a-SiCN:H with 39 at.% H (modeled as Si₃₆N₂₂C₂₈H₅₄), reaction Si-C + H2O → Si-OH + H-C of one molecule with one Si-C bond, scission of a representative 1.9 Å bond, with 1 N and 3 C around the attacked silicon and 1 H and 3 Si around the leaving carbon, whose other bonds lie 104°, 110° and 121° from it | r2SCAN+rVV10 (remark: not checked against measurements; the glass is a bond-switching model) | encounter complex energy relative to the infinitely separated molecule and glass: 0.00 eV